First-principles data

According to r²SCAN+D3(BJ), WSeTe [P6₃mc, No. 186] has a calculated minimum direct energy gap of 1.395 eV.

At the r²SCAN level, Si substituting for In in GaInN2 [R-3m] (1 in 7) (remark: doubtful: it includes the strain energy of another functional's geometry) shows a substitution energy of -0.82 eV.